1. 2H-molybdenum diselenide, substitutional Ag impurity at the Mo site (Ag_Mo): r2SCAN+rVV10 net atomic charge of Ag from Bader analysis, defect charge state +1 0.32 e, net atomic charge of Ag from Bader analysis, defect charge state 0 0.34 e, net atomic charge of Ag from Bader analysis, defect charge state -1 0.33 e, net atomic charge of Ag from Bader analysis, defect charge state -2 0.33 e